First-principles data

* Cd₂MgSe₂Te in Imm2, orthorhombic: MS2 orientationally averaged effective hole mass (harmonic average) 0.319 m_0
* Al₂S₂Te in I4₁md, tetragonal: AM05 orientationally averaged effective hole mass (harmonic average) 1.721 m_0
* NaCaSb in F-43m: HSE06 (remark: doubtful) orientationally averaged effective hole mass (harmonic average) 1.512 m_0
* Ca₂PN₃ in Cmc2₁, orthorhombic: PBEsol orientationally averaged effective hole mass (harmonic average) 1.650 m_0, median energy of optical transitions 7.479 eV